{"formula": "solution-phase equilibrium C6H4NO2⁻ + [Zn(H2O)6]²⁺ ⇌ [Zn(C6H4NO2)(H2O)4]⁺ + 2 H2O (solvent: water)", "case": "ligand, in any protonation state: picolinate", "xc": "r2SCAN-D4/SMD//B3LYP-D4 with 12 explicit outer waters", "remark": "the same calculation in ωB97M-V/SMD missed its lab check; the method's mean absolute error on like measurements is 1.9 log units", "log10 of the association constant at 25 °C": 7.4}
{"formula": "bixbyite In2O3(111) with a bridging hydroxyl coverage of 3.4 OH/nm²", "case": "reaction O-H* + ZnMe2 → O-ZnMe* + CH4 (first ligand exchange), 1.78 nm² surface cell", "xc": "r2SCAN+rVV10", "product-state bond length of the newly formed Zn–O bond [Å]": 1.82}
{"formula": "α-PbO2-type (TiO2)_16 cell with 1 Ti → Si", "case": "zero applied stress", "xc": "DFT-PBEsol", "remark": "the same calculation in r2SCAN+rVV10 missed its lab check; these methods wrongly put other TiO2 phases below rutile; the α-PbO2-type cell's phonons weren't tested", "E − E_rutile [meV per formula unit]": -15.6}
{"formula": "c-silicon", "case": "(Ga_{Si} + Zn_{Si}) complex, charge 0, spin 1/2, about Cs symmetry, nucleus: Si with 3 Si at 2.34 to 2.37 Å and 1 Ga at 2.38 Å, 4.53 Å from the atom with the most spin, mean of 2 alike", "xc": "PBEsol on HSE06 geometries", "remark": "probably depends on the cell's size; the isotropic part lacks core polarization", "²⁹Si isotropic hf coupling (Axx + Ayy + Azz)/3 [MHz]": -2.90, "A_dip(²⁹Si) (A∥ = A_iso + 2A_dip) [MHz]": -2.76}
{"formula": "free-standing (101) slab of polar orthorhombic (Pca21) ZrO2 with 6 cation layers", "case": "polar c axis, 1 O²⁻ moved from the negative face to the positive face per 1×2 surface supercell of 74 Å²", "xc": "r2SCAN+rVV10", "remark": "not checked against measurements", "polar displacement in the middle of the film as a fraction of the bulk value, along the bulk displacement direction [%]": 108, "mid-film cation–anion polar displacement (in-plane magnitude) [Å]": 0.214, "u_cation − u_anion at the slab center, projected on the normal pointing to the positive face [Å]": 0.231}
{"formula": "SiHCl3(ads) on NbSi2(10-12) with Si termination", "xc": "rev-vdW-DF2", "remark": "this method missed its lab check; some starts fell apart, so it may be short-lived", "chemisorption or physisorption energy (negative if bound) [eV]": -0.40, "formation energy relative to HCl(g), SiH4(g) and H2(g) [eV]": -2.82}
{"formula": "a-In–Ga–Zn–O with cation ratio In:Ga:Zn = 1:1:2", "case": "Zn atom (bonded to 4 O; 2.72 Å from the defect) at interstitial H (charge -1; as H on metal; nearest metals Ga at 1.7 Å, In at 1.9 Å, Zn at 2.7 Å, In at 3.1 Å and Zn at 3.2 Å)", "xc": "HSE06 on r2SCAN geometries", "remark": "such values missed their lab check; a learned potential made the glass; usually not the lowest form at this charge", "⁶⁷Zn quadrupole coupling C_Q (eQV_zz/h) [MHz]": 19.4}
{"formula": "AlN(0001) with every outermost Al singly capped (NH2:NH3 = 3:1), following NH2 → Br ligand exchange at 1.0 nm⁻²", "case": "reaction NH2(surface) + HBr(g) → Br(surface) + NH3(g), 1.00 nm² surface cell", "xc": "rev-vdW-DF2//r2SCAN+rVV10", "remark": "not checked against measurements; the polar slab has an unscreened field", "mean energy of reaction for building up this coverage from zero [eV]": -0.87}
{"formula": "IGZO (InGaZnO4)", "sg": "P2/m", "case": "(N_{O} + N_{O}) complex, Ga and Zn ordered in rows, charge +1, Ci but nearly C2h symmetry, local vibrational mode: the 3rd highest of 3 found about its light atoms", "xc": "RPBE at r2SCAN's lattice", "remark": "its lab check passed, but had no case like this; the defect has a further local mode, which wasn't calculated", "vibrational frequency in the harmonic approximation [cm^-1]": 728}
{"formula": "gas-phase reaction SnH3(SMe) → SnH2 + MeSH", "xc": "CCSD(T)//PBE0-D3(BJ)", "remark": "not checked against measurements", "ΔH‡_298K for a single step [kJ/mol]": 170.4}
{"formula": "NiAl", "sg": "Pm-3m", "case": "in shear on (123) along [-1-11], other stresses relaxed", "xc": "DFT-PBEsol", "shear force per unit deformed area at 1.4% shear strain [GPa]": 0.69, "shear force per unit deformed area at 3.5% shear strain [GPa]": 1.58, "shear force per unit deformed area at 7% shear strain [GPa]": 2.83, "shear force per unit deformed area at 10.5% shear strain [GPa]": 3.87, "shear force per unit deformed area at 14% shear strain [GPa]": 4.76, "shear force per unit deformed area at 17.5% shear strain [GPa]": 5.54}
{"formula": "amorphous SiBCN with 8 at.% H (Si28B24N54C8H10 model)", "case": "one He atom, bottleneck of one cell, ring = 4 Si + 3 B + 7 N, d(bottleneck center–nearest atom) = 2.01 Å in the unperturbed host, guest–host d_min = 2.16 Å for He···N", "xc": "r2SCAN on r2SCAN+rVV10 geometries", "remark": "not checked against measurements; the glass is a bond-switching model", "permeation barrier (highest point on the lowest-barrier path through the glass, relative to the free gas) [eV]": 0.92, "diffusion energy barrier ΔE_diff (top of the easiest pathway through the glass, with the lowest-energy site as zero) [eV]": 0.91}
{"formula": "hydroxylated (101) surface of α-cristobalite SiO2, 4.9 OH nm⁻², all single silanols", "case": "reaction O-SiMe2(NMe2)* + MeOH → O-SiMe2(OMe)* + HNMe2 (co-reactant's ligand exchange; following O-H* + SiMe2(NMe2)2 → O-SiMe2(NMe2)* + HNMe2; the grafted Si is bonded to one O of the surface), 1.63 nm² surface cell", "xc": "transition-state theory on ωB97M-V//r2SCAN+rVV10", "remark": "r2SCAN+rVV10 missed its lab check on barriers; a higher saddle may lie on the way", "lg(k/s⁻¹), adsorbed state → TS, at 100 °C": -2.4, "lg(k/s⁻¹), adsorbed state → TS, at 200 °C": 0.7, "lg(k/s⁻¹), adsorbed state → TS, at 300 °C": 2.8, "lg(k/s⁻¹), adsorbed state → TS, at 400 °C": 4.3}
{"formula": "reaction Al(CH3)3* + TiBr4* → Al(CH3)3Br* + TiBr3* on the Al-terminated Al3Ti(110) surface", "xc": "harmonic transition-state theory on r2SCAN+rVV10//rev-vdW-DF2", "remark": "the same calculation in rev-vdW-DF2 missed its lab check on barriers; may include the slab's own magnetism; the program warned about an electronic state", "log10 of the forward rate constant in site⁻¹ s⁻¹ at 200 °C and unit coverages": -0.4, "log10 of the forward rate constant in site⁻¹ s⁻¹ at 300 °C and unit coverages": 2.0, "log10 of the forward rate constant in site⁻¹ s⁻¹ at 400 °C and unit coverages": 3.7, "log10 of the backward rate constant in site⁻¹ s⁻¹ at 300 °C and unit coverages": 5.4}
{"formula": "niobium (Nb)", "sg": "Im-3m", "case": "Zn substituting for Nb at the unstable stacking fault for 1/2[1-11] slip on (110)", "xc": "DFT-r2SCAN", "remark": "not checked against measurements", "segregation energy at the site closest to the fault plane (negative = bound) [eV]": -0.028, "change in fault energy per 1% of sites, estimated for a dilute random solid solution [mJ/m²]": 3.1}
{"formula": "polar orthorhombic (Pca21) HfO2 with Ce on 6.25% of the cation sites", "case": "(001) film, in-plane biaxial strain +3%, a single quasi-random Hf30Ce2O64 configuration", "xc": "DFT (LDA)", "remark": "not checked against measurements", "mean static relative permittivity at constant strain": 26.0, "out-of-plane static relative permittivity of the film, strain-clamped": 25.4, "direction-averaged optical permittivity": 5.35, "static dielectric constant along the long a axis at fixed strain": 22.2, "κ along b (static, fixed strain)": 30.4, "clamped static relative permittivity along the polar axis c": 25.4}